| Crystal | Symmetry | Case | Method | Remark | Result |
|---|---|---|---|---|---|
| BaIr8P4 | I4/m | (110) surface, 7.3 Å film | LDA | - | density of states within about 0.2 eV of the Fermi energy 0.461 states/eV per atom |
| Sn2Te2Se | #166 | two-dimensional (2D) nanosheet, 1L | v2-sregTM | doubtful: the k-mesh, or the interpolation on it, may be too coarse | density of states within about 0.2 eV of the Fermi energy 0.456 states/eV per atom |
| IrCaB(110) surface | #12 | slab thickness = 10.9 Å | r²SCAN | - | surface formation energy 1.2 J m⁻² |
| Zn2HgSSe2 | #44 | - | HISS | - | calculated minimum vertical band gap 1.771 eV; hole effective mass (harmonic mean over directions) 0.305 m_0 |
| KMnVF6 | P312 | (11-20) surface, 10.9 Å film | HISS | - | magnetic moment per atom 0.8 μB/atom |
| CaCuO2 | Cmcm | neutral Ca vacancy, 32-atom cell | N12 | - | density of states within about 0.4 eV of the Fermi energy 0.202 states/eV per atom |
| Sn6Cu5Co(11-20) surface | #148 | slab thickness = 3.5 Å | BEEF-vdW | doubtful | WF 4.5 eV |
| AgK2Rb3Sb2(11-20) surface | #166 | slab thickness = 9.1 Å | AM05 | doubtful: it includes the strain energy of another functional's geometry | surface formation energy 0.4 J m⁻² |
| TiMnO4 | Cccm | neutral Mn vacancy, 36-atom cell | r2SCAN+rVV10 | - | net spin magnetic moment per cell 11 μB; maximum local spin moment 2.563 μB |
| ordered BeHg0.5Zn0.5Te2 | #156 | - | PBEsol | - | E_form -0.2 eV atom⁻¹ |
| Fe3As(111) surface | #221 | slab thickness = 4.1 Å | LDA | - | magnetic moment per atom 1.5 μB/atom |
| BaIn3Bi2 | C2/m | - | PBEsol | - | density of states within about 0.4 eV of the Fermi energy 0.406 states/eV per atom |